Simulation summary

Formula & Method & Computed energy band gap [eV] \\
\hline
lomonosovite (Na$_5$Ti$_2$Si$_2$O$_9$(PO$_4$)) & HSE06 & 4.4 \\